Calculated properties

α-cristobalite SiO2(101) surface with 4.9 single silanol groups per nm², band of the Si-O stretch of OH bonded to Ru and Si (one mode per cell) at the reacting site after the step O-Ru(C5H5)* + HCOOH → O-Ru(O2CH)* + CpH (earlier: RuCp2 binds at O-H and loses Cp as CpH), cell area 1.6 nm² by rev-vdW-DF2 (remark: such values missed their lab check in r2SCAN+rVV10; the product may have lower forms; less sure, as it couples to atoms that were held) => harmonic frequency 783 cm⁻¹